DFT results

Q: What does r²SCAN give for trigonal Hf2NiCu3Al2 [P3m1]?
A: The incompressibility is 152 GPa.

Q: What does r²SCAN give for Ta8Ir [I4/mmm]?
A: The unscreened free-electron (Drude) plasma energy is 5.26 eV, the lowest principal unscreened plasma frequency is 4.42 eV, the lowest-energy plasmon is 22.46 eV, the localized surface plasmon resonance quality factor −ε_1/ε_2 at 633 nm is 0.24, the α_s (opaque sample) is 35 % and the daylight transmission at 10 nm thickness is 20 %.